We ran AM05 on a neutral Ti_Rh center (site 2 of 3) in ScTi4Rh5 (P4/mmm) (40-atom cell, from the pure elements) (remark: doubtful: it includes the strain energy of another functional's geometry) and found that its ΔEf is 1.78 eV.

We ran PBEsol on a neutral Ni-on-Sb antisite (site 3 of 3) in MgLa2Ni3Sb4 (P-4m2) (30-atom cell, from the pure elements) and found that its ΔEf is 2.01 eV.